amorphous indium gallium zinc oxide with an atomic ratio of In:Ga:Zn = 4:1:1, In atom (bonded to 6 O; 3.82 Å from the defect) at an O vacancy holding one H (charge -1; as H on metal; the missing O was bonded to 4 In; nearest metals In at 1.6 Å, In at 2.0 Å, In at 2.3 Å, In at 2.7 Å and In at 3.8 Å); DFT-r2SCAN (remark: not checked against measurements; a learned potential made the glass; it may ionize in a larger cell; metals trap two of the electrons, and in HSE06 such forms are almost never as stable as charge +1; without the cell's charged background, about 0.2 eV higher per unit of positive charge; with the core hole its sign may differ); initial-state In 1s core-level binding energy shift relative to the In average in the defect-free film -0.27 eV; In 1s binding energy shift without final-state effects, relative to the same atom in the absence of the defect -0.03 eV